Calculated properties

1. Cd2ZnTe2Se (Cmc21): HSE calculated direct band gap 1.75 eV, bandgap calculated with spin–orbit coupling (SOC) 1.52 eV
2. GaAlSb2 (P-4m2): r²SCAN+rVV10 bulk modulus B0 57 GPa